Computed values

Zn8SeTe7 (P-4m2) / PBEsol (remark: without LO-TO splitting) / highest zone-center phonon frequency 198 cm⁻¹